Within PBEsol, Sr2MgAu (R3m) is found to have a computed band gap of 0.00 eV.
Within evGW@r2SCAN, InAlSe2 (C2/c) is found to have a computed band gap of 1.41 eV.
Ta3Co2Rh3 (Cmmm) was studied in HSE06, where its computed band gap equals 0.00 eV.
RhAl6Ge2 (P-62m) was studied in r2SCAN, where its computed band gap equals 0.00 eV.
Within HSE06+D3, OF2 (I41/amd) (pressure: 1 GPa) is found to have a computed band gap of 6.02 eV.
Within evGW@r2SCAN, MgVI4 (P2/m) is found to have a computed band gap of 3.72 eV.
When unstrained ZnMoO4 (wolframite, P2/c) is measured, the band gap is 3.22 eV. ZnMoO4 (P2/c) (+3% uniaxial deformation along [001], cell otherwise fixed) was studied in HSE06, where its computed band gap equals 3.77 eV.
Mo4SnGeC2 (P-6m2) was studied in HSE06, where its computed band gap equals 0.00 eV.
SrCd2Bi2 (P-3m1) was studied in r2SCAN, where its computed band gap equals 0.00 eV.
rhombohedral KNbO3 (R3m) was studied in DD-PBE0, where its computed band gap equals 3.86 eV.
NbS2IBr (P-1) was studied in v2-sregTM, where its computed band gap equals 1.47 eV.
Within HSEsol, In2ZnSnN4 (Pm) is found to have a computed band gap of 0.53 eV.